ZnSnSbP (Cc, No. 9) by PBE0 (remark: doubtful: it includes the strain energy of another functional's geometry) → mixing enthalpy with respect to I$\bar{4}$2d ZnSnSb$_{2}$ and I$\bar{4}$2d ZnSnP$_{2}$ 27.15 meV per atom
Zn2Sn2Sb3P (P1) by MACE-MPA-0+D3(BJ) (machine-learned potential) → mixing enthalpy with respect to I$\bar{4}$2d ZnSnSb$_{2}$ and I$\bar{4}$2d ZnSnP$_{2}$ 18.17 meV per atom